Simulation summary

* W(NtBu)2(NMe2)2 adsorbed on hydroxylated wurtzite ZnO(0001), with 5.6 bridging OH per nm², coverage 0.69 per nm², intact: r2SCAN+rVV10 (remark: the slab has an unscreened polarization field; a bond of the surface opens) shortest bond from adsorbate N to surface Zn 2.03 Å, shortest bond from adsorbate W to surface O 1.86 Å, largest change in W-N bond length on adsorption 0.287 Å, largest change in C-N bond length on adsorption 0.045 Å, largest change in C-H bond length on adsorption 0.017 Å